PBEsol predicts that the band of the antisymmetric C-H stretch of CH2 bonded to two C (mixed with the C-H stretch of CH bonded to two C and Ir; 3 modes per cell) at the reacting site after the step O-H* + Ir(EtCp)(cod) → O-Ir(cod)* + EtCpH (cod = 1,5-cyclooctadiene) on SiO$_2$(101) (α-cristobalite, 4.9 single silanols/nm²) (cell covering 1.6 square nanometres) (remark: another conformer than in r2SCAN+rVV10; the product may have lower forms) has a mean length of the stretching bonds of 1.104 Å.